Simulation summary

ordered W0.5Mo0.5O3 (R3m), -1% uniaxial deformation along [0001]; AM05; volume: 14 Å³/atom
ordered TiNiCuIn0.5Al0.5 (P-4m2); DFT-HSE06; volume: 14 Å³/atom